DFT results

Formula  System  Functional  Remark  log10 of the back-reaction rate constant in s⁻¹ at 250 °C
amorphous HfO2 surface bearing 6.7 OH groups per nm²  reaction [C4H9S]* + LaCp3 → C5H5* + [C4H9S]La(C5H5)2* (LaCp3 = tris(cyclopentadienyl)lanthanum) at a full inhibitor layer of butanethiol (bound by BuSH + OH* → C4H9S* + H2O; 3.3 per nm²), 1.19 nm² surface unit cell, gas-phase pressure of 10 Pa  transition-state theory on ωB97M-V//r2SCAN+rVV10  not checked against measurements; an unconfirmed saddle; in the adsorbed product the ligand only bridges to the surface; one patch of a glass that a learned potential made; with estimated vibrations  7.1